Computed values

- CdGaBiSe [R3m, #160]: PET-OMat-S (machine-learned potential) B_0 37 GPa
- Rb2CuAuCl2Br4 [I4/mmm, #139]: SevenNet-l3i5 (machine-learned potential) (remark: without LO-TO splitting) highest optical phonon frequency at Γ 383 cm^-1
- RbAlS2 [C2/c, #15]: HSE enthalpy of formation -1.43 eV per atom
- Mg2SnSiN4 [I-4, #82], -1.5% biaxial strain in the (001) plane: DSH computed min. direct gap 4.407 eV
- CaB2O4 (calcium metaborate) [Cccm, #66]: GGA-PBEsol (remark: doubtful) direction-averaged hole mass m_h (harmonic mean) 1.356 m_0
- SnS2, sheet, -1.2% biaxial strain in its plane: GGA-PBEsol (remark: without LO-TO splitting) highest optical phonon frequency at Γ 365 cm^-1
- Hf4CoNi3Ge4 [I-42m], +2% biaxial strain in the (001) plane: BLYP N(E) within ~0.4 eV of E_F 0.682 states/eV per atom
- Ba3Ag2Sb4 [C2/m], +1.5% shear strain between [001] and [010]: HSE computed band-gap energy 0.00 eV
- Sc5SeP4 [R-3m, #166]: GGA-PBEsol B_0 100 GPa
- CuAl3P2S2 [P-4m2, #115]: GGA-PBEsol (remark: doubtful) static dielectric constant 9.9
- YCrRh6 [P4/mmm, #123]: GGA-PBEsol mean atomic volume 14.4 Å3/atom
- SrMgAg5 [I-4m2, #119], +0.5% biaxial strain in the (001) plane: HSE N(E) within ~0.2 eV of E_F 0.355 states/eV per atom, strain energy 0.303 meV atom⁻¹, mean in-plane stress σ_∥ (positive = tensile) 0.525 GPa
- Pd8SbP2 [C2/m]: PBEsol+DMFT highest long-lived on-site d-electron moment in the paramagnetic (PM) phase 0.012 Bohr magnetons, maximum instantaneous local moment of a d shell 0.739 Bohr magnetons, mass enhancement factor 1.036
- Ta3CrW2C3 [P3m1, #156]: GGA-PBEsol N(E) within ~0.2 eV of E_F 0.396 states/eV per atom, G_VRH 153.8 GPa, E_Hill 391.3 GPa, single-crystal elastic constant C11 515.2 GPa, single-crystal elastic constant C12 165.4 GPa, single-crystal elastic constant C13 176.9 GPa
- LaScWO6 [P312]: GAM computed min. direct gap 3.202 eV
- Ta5Al [Cmmm, #65], +1.5% uniaxial strain along [010]: r2SCAN-L N(E) within ~0.2 eV of E_F 0.991 states/eV per atom
- CaIn2Sb [P4/mmm, #123]: WC mean atomic volume 26.4 Å3/atom
- WV2S2Se4 [P3m1, #156]: N12 N(E) within ~0.2 eV of E_F 0.506 states/eV per atom, degree of spin polarisation around E_F -3.89 %, largest single-site spin moment (m_max) 0.589 Bohr magnetons
- LaCuCdAs2 [P3m1, #156]: GGA-PBEsol (remark: doubtful: the gap is so narrow that the bands may be inverted) conduction-band effective mass 0.27 m_0
- TiNb4 [C2/m, #12], +0.8% uniaxial strain along [100]: r2SCAN+rVV10 computed band-gap energy 0.00 eV
- B2 ScAg [Pm-3m, #221]: r²SCAN a-axis length 3.418 Å, density 6.357 g/cm^3, ⟨d_NN⟩ 2.960 Å; vs measured: a = 3.412 Å (CsCl type, 298 K)
- VCrPt6 [P-6m2, #187]: HISS computed band-gap energy 0.00 eV
- SrHg2P2 [P-3m1, #164]: PET-MAD-S 1.6 (machine-learned potential) B_0 54 GPa
- rhombohedral elemental sulfur [R-3, #148], at 1.5 GPa: HLE17 direction-averaged hole mass m_h (harmonic mean) 2.937 m_0